[r2SCAN0] K2Mo2O7 in P-1, S substituting for O (site 3 of 7), 1 in 28: calculated largest Eg near the Fermi energy = 4.540 eV, calculated energy of the lowest unoccupied state relative to the highest occupied state = 4.540 eV
[DFT-HSE06] tetragonal ZrO2 in P4_2/nmc, tetragonal, point defect Ag_Zr, 1 in 8: calculated largest Eg near the Fermi energy = 3.334 eV, calculated energy of the lowest unoccupied state relative to the highest occupied state = 1.526 eV, total magnetization of the cell = 1 Bohr magnetons, max. atomic spin moment ms = 0.256 Bohr magnetons; vs experiment: undoped ZrO2 (tetragonal, P42/nmc): band gap 5.8 eV
[SCAN] triclinic Pb3Cd3S5Se in P1, triclinic: calculated largest Eg near the Fermi energy = 1.129 eV, calculated energy of the lowest unoccupied state relative to the highest occupied state = 1.129 eV
[BLYP] Fr4ClBr3 in Pm-3m, Te substituting for Br, 1 in 12: calculated largest Eg near the Fermi energy = 2.616 eV, calculated energy of the lowest unoccupied state relative to the highest occupied state = 0.000 eV